Computed values

Task: estimate the r2SCAN result for Cl on O's site in amorphous InGaZnO4 of low density (5.24 g/cm³) (at an O site originally bonded to Zn at 2.02 Å, Zn at 2.04 Å, In at 2.22 Å, In at 2.23 Å) (remark: a learned potential made the glass; not checked against measurements; one site in one model).
Answer: incorporation energy of ½Cl2 into the O vacancy (initial charge 0, final charge +1, Fermi energy at the CBM, negative if exothermic) -3.22 eV and incorporation energy of ½Cl2 into the O vacancy (initial charge +2, final charge +1, Fermi energy at the CBM, negative if exothermic) -2.93 eV